DFT results

Formula	Space group	Theory	Electronic density of states near the Fermi level (within about 0.2 eV) [states/eV per atom]
Hf1 Mo1 S2 Te2	P3m1, no. 156	rev-vdW-DF2	0.416